Computed values

crystal	space group	system	theory	result	observed
Sr2CuFeO3S (100) surface	P4/nmm, tetragonal	5.8 Å slab	PBEsol	specific surface energy 0.91 J/m²	-
Fe4Al3	I4/mmm, tetragonal	-	PBEsol+DMFT	highest long-lived on-site d-electron moment in the paramagnetic (PM) phase 1.557 μB; maximum instantaneous local moment of a d shell 2.206 μB; quasiparticle mass enhancement 3.678	-
Sc4AgZn2In	R-3m	Hg substituting for Zn, 1 in 8	LDA	density of states within about 0.4 eV of the Fermi energy 0.922 states/eV per atom	-
α-cristobalite GeO2	P41212	-	HSE06	theoretical largest spacing between adjacent energy levels near the Fermi level 5.496 eV; theoretical E_LUMO − E_HOMO 5.496 eV	GeO2 (rutile, P42/mnm): band gap 4.68 eV